| Formula | Space group | System | Functional | Result |
|---|---|---|---|---|
| AlB2-type CrB2 | - | Ti substitutional on Cr, 1 in 8 | DFT-r2SCAN | substitution energy -2.34 eV |
| WMo2S4Te2 | Cm | - | r²SCAN+D3(BJ) | cell volume per atom 20.5 Å^3/atom |
| KCuTe | P63/mmc | neutral Te self-interstitial, 24-atom cell | DFT-r2SCAN | displacement d_max of the most displaced host atom 1.331 angstrom |
| CsY2Br7 | Cmmm | - | DFT-r2SCAN | ΔHf -2.26 eV atom⁻¹ |